## MoPd<sub>5</sub> (Cmmm), (010) facet, 11.6 Å slab
HSE06 results
remark: doubtful: it includes the strain energy of another functional's geometry
surface energy: 1.3 J/m2

## YAgS2 (C2/m), (001) surface, 12.2 Å film
HISS+SOC results
remark: doubtful: it includes the strain energy of another functional's geometry
surface energy: 1.1 J/m2

## MgSnZn2O4 (Cm), (010) surface, 5.0 Å film
HSE06 results
remark: doubtful: it includes the strain energy of another functional's geometry
surface energy: 0.5 J/m2

## BaPt<sub>2</sub>Ga<sub>2</sub> (P4/nmm), (100) facet, 6.7 Å slab
HISS results
remark: doubtful: it includes the strain energy of another functional's geometry
surface energy: 0.8 J/m2

## MgYPd<sub>2</sub> (P4/mmm), (110) facet, 9.5 Å slab
r2SCAN results
surface energy: 1.0 J/m2

## AuSnSb (Pbca), (001) surface, 19.7 Å film
r2SCAN results
surface energy: 0.5 J/m2

## Hf<sub>2</sub>RuSi<sub>2</sub> (P4/mbm), (100) facet, 18.8 Å slab
MACE-MPA-0 (machine-learned potential) results
surface energy: 2.2 J/m2

## Cu2Sb-type manganese aluminum germanide (P4/nmm), (100) facet, 3.8 Å slab
PBEsol results
surface energy: 1.6 J/m2

## In2GaPSb2 (I-4m2), (100) surface, 6.6 Å film
r2SCAN+SOC results
remark: doubtful: it includes the strain energy of another functional's geometry
surface energy: 0.6 J/m2

## potassium trichloride (P-1), (001) facet, 15.2 Å slab
LDA results
remark: doubtful: it includes the strain energy of another functional's geometry
surface energy: 0.1 J/m2

## Ba<sub>4</sub>Bi<sub>2</sub>O (I4mm), (100) facet, 5.2 Å slab
PBEsol+D3(BJ) results
remark: doubtful: it includes the strain energy of another functional's geometry
surface energy: 0.7 J/m2

## Nb6VPd (I4/mmm), (100) surface, 6.9 Å film
r2SCAN results
surface energy: 2.3 J/m2

## SrPSe<sub>3</sub> (P2<sub>1</sub>/c), (100) facet, 11.5 Å slab
PBEsol results
surface energy: 0.2 J/m2

## Zr8Au (I4/mmm), (100) surface, 9.5 Å film
r2SCAN+SOC results
surface energy: 1.8 J/m2

## WIrO<sub>4</sub> (Cmmm), (010) facet, 6.7 Å slab
PET-OMat-S (machine-learned potential) results
surface energy: 1.2 J/m2

## CuNiSbS3 (P212121), (010) surface, 11.1 Å film
PET-OMat-S (machine-learned potential) results
surface energy: 0.5 J/m2

## BeZnS<sub>2</sub> (Pmn2<sub>1</sub>), (100) facet, 10.8 Å slab
SCAN results
remark: doubtful: it includes the strain energy of another functional's geometry
surface energy: 0.6 J/m2

## TaAu<sub>2</sub>Cu (P4mm), (110) facet, 6.1 Å slab
r2SCAN+SOC results
remark: doubtful: it includes the strain energy of another functional's geometry
surface energy: 1.7 J/m2

## RuIrPd (P3m1), (11-20) facet, 5.4 Å slab
PBEsol results
surface energy: 2.9 J/m2

## Y5Bi4S (I4/m), (001) surface, 12.3 Å film
PET-OMAD-S (machine-learned potential) results
surface energy: 0.5 J/m2

## YPd<sub>3</sub>Au<sub>4</sub> (Immm), (100) facet, 4.0 Å slab
PBEsol results
surface energy: 1.5 J/m2

## SrMg5In2 (Immm), (010) surface, 4.3 Å film
PBEsol results
surface energy: 0.7 J/m2

## Cu<sub>2</sub>InSn (Pmmn), (100) facet, 8.2 Å slab
PBEsol results
surface energy: 1.0 J/m2

## Ti<sub>6</sub>RuCu<sub>5</sub> (Cmm2), (010) facet, 19.6 Å slab
HISS results
remark: doubtful: it includes the strain energy of another functional's geometry
surface energy: 1.8 J/m2